DFT results

Ta2Ru3Sn2 in R3m, electrons by r2SCAN+SOC (remark: The undoped crystal's own electrons and holes change the coefficient by 10 μV/K or more up to 10¹⁸ per cm³ at 600 K and up to 10¹⁹ at 900 K, and the second set's often at heavier doping and lower temperature too. Those values hang on the gap, and on giving electrons and holes the same relaxation time. HSE06 gives these bands a gap of 0.84 eV) → thermopower at 600 K for a doping level of 1e+18 cm⁻³ -337 μV/K, thermopower at 600 K for a doping level of 1e+19 cm⁻³ -352 μV/K, thermopower at 600 K for a doping level of 1e+20 cm⁻³ -175 μV/K, thermopower at 600 K for a doping level of 1e+21 cm⁻³ -68 μV/K